Calculated properties

We ran r2SCAN on WTiO4 in Pmmm (+3% biaxial strain in the (100) plane) and found that its DOS within ~0.4 eV of EF is 0.400 states/eV per atom and its mean in-plane stress (negative in compression) is 11.95 GPa.
We ran r²SCAN+D3(BJ) on TaWMo2S8 in Imm2 and found that its DOS within ~0.4 eV of EF is 0.198 states/eV per atom.
We ran r²SCAN+D3(BJ) on ReMoW₂S₈ in P6̄m2, no. 187 and found that its DOS within ~0.4 eV of EF is 0.289 states/eV per atom.
We ran PBEsol on AlB2As2P in P3m1 and found that its DOS within ~0.4 eV of EF is 0.122 states/eV per atom.